(111)-oriented TiN with one NH on every N site of the next growth layer, Ta atom (in C8H24N4Ta; bonded to 4 N, and to N of the surface) of the adsorbed product of the step N-H* + Ta(NMe2)5 → N-Ta(NMe2)4* + HNMe2, coverage = 1.08/nm2 by PBEsol ΔSCF on r2SCAN+rVV10 geometries (remark: its lab check passed, but had no case like this; an idealized termination; its calibration, in a metal, may not carry over; the product may have lower forms; less sure for a transition metal in a compound) => Ta 4f7/2 binding energy (referenced to the Fermi level, calibrated to one measured line) 24.46 eV
MgZnO2 (Pmc21), Ag on Zn's site, an ordered alloy by G0W0 from r2SCAN + r2SCAN relaxation energies (remark: less sure for a partly filled d or f shell; the host's gap may be too narrow; not converged with the cell's size; not checked against measurements) => acceptor ionization energy (-/0) 2.08 eV
reaction Al(C2H5)3* → Al(C2H5)2* + C2H5* on Al-terminated γ-TiAl(110) precovered with 6.6 C2H5 per nm², supercell area of 1.37 nm² by r2SCAN+rVV10//rev-vdW-DF2 (remark: the same calculation in rev-vdW-DF2 missed its lab check on clean surfaces' barriers; the barrier may be too high, as the path starts above the reactants' lowest state; the saddle has no imaginary mode on a rigid slab; the surface itself rearranges; the layer rearranges into a higher form than its reference, and a lower one may exist; may include a further rebuilding of the surface; the slab's lower magnetic state isn't used) => E_a,app (from the gas-phase reactant) 2.18 eV
α-AlF3(01-12) at the pentacoordinated surface site, reaction Al(CF3COO)2* + F* + CF3COOH(g) → Al(CF3COO)3* + HF(g) at a top Al atom (originally bonded to 5 F), 1.92 nm² supercell by ωB97M-V//r2SCAN+rVV10 (remark: not checked against measurements; a state may be metastable) => reaction energy for uptake of the ligand 0.95 eV
SiH(OH)-Si bond along an edge of a ten-atom silicon cage with H caps, as on Si(100), under aqueous H2O2/NH3 oxidation, +3 explicit H2O, [preassociated etchant] = 1 M, stepwise oxidation by ωB97M-V/SMD//B3LYP-D4 (remark: this method missed its lab check) => ΔG‡ at 25 °C (maximum rise in G from the reactants or any prior minimum) 47.9 kJ mol⁻¹, log10 k (Eyring, per bond, k in s⁻¹, 25 °C, 1 M preassociated etchant) 4.4
amorphous InGaZnO4 of low density (5.53 g/cm³), O atom (neighbours In at 2.06 Å (which has 5 O), In at 2.07 Å (5 O), In at 2.23 Å (6 O)), defect-free, quenched sample 7, 1 eV broadening, energy scale calibrated to ZnO's measured peak by r2SCAN with half a core hole (remark: not checked against measurements; a learned potential made the glass) => X-ray absorption cross-section σ at O K-edge peak 1 of 2 1.15 Mb, oxygen K-edge photoabsorption cross section at peak 2 of 2 0.93 Mb
HfO2(-111) (monoclinic, hydroxylated, 2.3 terminal OH nm⁻² + 2.3 bridging OH nm⁻²), Al atom (bonded to C and 2 Cl, and to 2 O of the surface) of intact adsorbed AlMeCl2, coverage = 0.76/nm2 by r2SCAN ΔSCF on r2SCAN+rVV10 geometries (remark: its lab check passed, but had no case like this; its calibration, in a metal, may not carry over; a bond of the surface opens) => Al 2p3/2 core ionization energy (relative to the vacuum level of the surface with no adsorbate, calibrated using one experimental peak) 79.02 eV
amorphous In-Ga-Zn oxide (In:Ga:Zn = 1:2:1), O atom (of a hydroxyl; neighbours Ga at 1.88 Å (which has 4 O), In at 2.11 Å (4 O); H at 1.005 Å; 1.0 Å from the defect) at interstitial H (charge +1; as a hydroxyl; nearest metals Ga at 2.4 Å, Ga at 2.5 Å, In at 2.6 Å, Ga at 2.7 Å and In at 3.0 Å) by HSE06 ΔSCF on r2SCAN geometries (remark: a learned potential made the glass; without the cell's charged background, about 0.2 eV higher per unit of positive charge) => O 1s core-level binding energy shift relative to the O average in the defect-free film 1.57 eV
N on O's site in amorphous In-Ga-Zn oxide (In:Ga:Zn = 4:1:1), charge +1, as N bonded to an O, with O bonded to In at 2.14 Å, In at 2.48 Å, and N bonded to In at 2.15 Å, In at 2.19 Å, In at 2.19 Å by r2SCAN (remark: a learned potential made the glass) => O-N bond length 1.479 angstrom, harmonic frequency of the defect's highest localized mode with the host clamped 798 cm^-1, Bader charge on that O atom -0.86 e, Bader charge on that N atom -0.84 e
rock salt-type ZnO:Mn (16.7% of cations), σ = 0, single SQS configuration, Zn40Mn8O48 by PBEsol (remark: the same calculation in r2SCAN+rVV10 missed its lab check; a structure has almost no gap, so the k-mesh may be too coarse) => energy relative to the wurtzite-type (B4) structure 192.6 meV per formula unit
hydroxylated wurtzite ZnO(0001) (5.6 bridging OH/nm²), surface O atom (bonded to H and 2 Zn; accepting an H bond from O; 0.2 Å above the adsorbate-free surface's top heavy atom) beside intact adsorbed H2O, coverage = 0.92/nm2 by r2SCAN ΔSCF on r2SCAN+rVV10 geometries (remark: the slab has an unscreened polarization field; a bond of the surface opens) => screening component of the substrate-referenced oxygen 1s binding-energy shift 1.08 eV
reaction Al(CH3CH(CH2)CH3)(Me-amd)* → Al(CH3CH(CH2)CH3)* + Me-amd* on Al-terminated Ni2Al3(10-11), Me-amd: N,N'-dimethylacetamidinate by optB88-vdW//rev-vdW-DF2 (remark: this method puts whole depositions too far uphill) => Δ_rE for separately adsorbed species 0.08 eV
gallium dangling bond back-bonded to three nitrogen atoms near the interface of SiO2 on polar Al0.25Ga0.75N faces, 0.6 Å into the Al0.25Ga0.75N from interface 1, the metal face, (0001), of Al0.25Ga0.75N against SiO2, total charge 0, reaction: Ga• + H2O → Ga-OH + H by LC-ωPBE + transition-state theory with a kT/h prefactor (remark: one path at one site in one model; the released atom ends up bonded, not free; not checked against measurements) => log10(k_f/s⁻¹) with zero-point energy correction at 125 °C -9.0, log10(k_f/s⁻¹) with zero-point energy correction at 400 °C 0.2
4H-SiC, Ga incorporated on the Si sublattice (Ga_{Si}), 4H polytype, charge 0, spin 1/2, on the hexagonal site of Si, about C1 symmetry, nucleus: C with 4 Si at 1.89 to 1.90 Å, 6.27 Å from the atom with the most spin by HSE06 => ¹³C hyperfine tensor eigenvalue with the smallest absolute value -1.57 MHz, principal ¹³C hyperfine coupling constant of intermediate magnitude -1.65 MHz, principal ¹³C hyperfine coupling constant of largest magnitude 21.0 MHz, core contribution to A_iso(¹³C) -8.67 MHz
amorphous phase of In-Ga-Zn-O with 2:1:1 cation stoichiometry, O atom (bonded to 2 In and 1 Ga; 2.85 Å from the defect) at an O vacancy (charge 0; the missing O was bonded to 1 In, 2 Ga and 1 Zn; nearest metals Ga at 1.6 Å, Ga at 1.6 Å, In at 2.2 Å, Zn at 2.4 Å and In at 3.7 Å) by r2SCAN (remark: such values missed their lab check; a learned potential made the glass) => nuclear quadrupole coupling constant C_Q of ¹⁷O 4.41 MHz, quadrupolar asymmetry parameter η_Q 0.48
the reaction Ru(Me-amd)2(CO)2* + O* → Ru(Me-amd)(CO)2* + CH3NC(CH3)(O)NCH3* on Ru(10-15) precovered with 5.9 O per nm², 1.69 nm² cell, Me-amd: N,N'-dimethylacetamidinate by rev-vdW-DF2 (remark: this method missed its lab check on clean surfaces' barriers; the layer rearranges into a higher form than its reference, and a lower one may exist; the search may have missed a lower arrangement of the layer; the path's real top is probably higher; only an estimate, as no saddle converged) => barrier height from the separately adsorbed reactants 1.29 eV